Calculated properties

When Ca$_{2}$HfLi$_{2}$Se$_{5}$ (space group C2/m) is calculated with HSE06, the average bond length from Ca to its 7 closest atoms is 3.059 Å.